We ran transition-state theory on HSE06-D3(BJ)//r²SCAN+rVV10 on the reaction SiF4(g) → SiF3* + F* (dissociative adsorption) at the two atoms of one dimer (bare Si and bare Si) on silicon (001)-2x1 passivated with hydrogen except at the sites involved (in-plane supercell area of 2.36 nm²) (remark: r2SCAN+rVV10 missed its lab check on barriers) and found that its log10 of the rate constant of crossing the barrier in s⁻¹ (from the adsorbed state, 800 °C) is 10.4.

When the reaction SiCl2(g) + Cl* → SiCl3* (insertion in a surface bond) at a surface Ge atom next to Ge on chlorine-passivated silicon (001) surface with 2×1 periodicity (A = 2.36 nm² per surface cell) is calculated with transition-state theory on rev-vdW-DF2//r²SCAN+rVV10 (remark: not checked against measurements), the log10 of the rate constant of crossing the barrier in s⁻¹ (from the adsorbed state, 800 °C) is 10.7.

We ran transition-state theory on HSE06-D3(BJ)//r²SCAN+rVV10 with a ωB97M-V cluster correction on the reaction CH3* + H* → CH4(g) (recombinative desorption) at the two atoms of one dimer (Ge-CH3 and Ge-H) on H/Ge(001)-(2×1), H-covered everywhere but the reaction site (A = 2.56 nm² per surface cell) (remark: r2SCAN+rVV10 missed its lab check on barriers) and found that its log10 of the rate constant of crossing the barrier in s⁻¹ (300 °C) is -9.8, its log10 of the rate constant of crossing the barrier in s⁻¹ (400 °C) is -6.3 and its log10 of the rate constant of crossing the barrier in s⁻¹ (500 °C) is -3.7.

We ran transition-state theory on rev-vdW-DF2//r²SCAN+rVV10 on the reaction Si2H6(g) → SiH3* + SiH3* (dissociative adsorption) at the two atoms of one dimer (bare Si and bare Si) on otherwise hydrogen-terminated silicon (001)-(2×1) with one carbon atom just below the adsorption site (A = 2.36 nm² per surface cell) (remark: r2SCAN+rVV10 missed its lab check on barriers; a lower path may exist) and found that its log10 of the rate constant of crossing the barrier in s⁻¹ (from the adsorbed state, 800 °C) is 10.3 and its log10 of the rate constant of crossing the barrier in s⁻¹ (from the adsorbed state, 1000 °C) is 10.6.